Calculations on Na3NbSe4 (I-43m) with GGA-PBE yield a density of 3.74 g/cm³, an energy above competing phases of -28 meV/atom and a cohesive energy of 3.56 eV/atom.